Simulation summary

r2SCAN gives cubic Sr₆Si₂N in Fm3̄m a formation energy per atom of -0.45 eV/atom.
HSE06 predicts that tetragonal Ca₂GeTe₂F₂ in P4̄m2 has a formation energy per atom of -2.15 eV/atom.
MACE-MPA-0 (machine-learned potential) gives monoclinic RbNaSb₂S₄ in C2 (remark: doubtful: it relaxed to a cell whose proportions differ from the given one's by over 8%) a formation energy per atom of -0.68 eV/atom.
HSE06 gives orthorhombic BaLaAuS₂Se in Cmcm a formation energy per atom of -1.79 eV/atom.
HSE06 predicts that hexagonal Li₅Se in P6̄2m (remark: doubtful: it includes the strain energy of another functional's geometry) has a formation energy per atom of -0.48 eV/atom.
LDA gives Cd4SSeTe2 in P-42m a formation energy per atom of -0.46 eV/atom.
RPA@r²SCAN gives rhombohedral AgGeP in R3m a formation energy per atom of 0.23 eV/atom.
PBEsol predicts that monoclinic Zn₅S₃Se₂ in C2 has a formation energy per atom of -0.76 eV/atom.
r2SCAN predicts that BaCa2Pb3S6 in C2/m has a formation energy per atom of -1.55 eV/atom.
PBEsol predicts that monoclinic AgGaTe₂O₈ in C2/m has a formation energy per atom of -0.86 eV/atom.
PBEsol predicts that rhombohedral manganese(II) carbodiimide in R3̄m has a formation energy per atom of 0.00 eV/atom.
HSE06 predicts that tetragonal NiAu₃ in P4/mmm (remark: doubtful: it includes the strain energy of another functional's geometry) has a formation energy per atom of 0.09 eV/atom.